Compound; Symmetry; Method; Result
Li2BeCl4; I-42d; DFT-r2SCAN; "ρ 1.98 g cm⁻³; energy above the convex hull of competing phases 22 meV atom⁻¹; E_coh per atom 3.61 eV atom⁻¹"
Rh2Al2Bi; P3m1; r²SCAN+rVV10; "ρ 8.85 g cm⁻³; energy above the convex hull of competing phases 33 meV atom⁻¹; E_coh per atom 5.23 eV atom⁻¹; total density of states (TDOS) at EF 0.22 per eV per atom"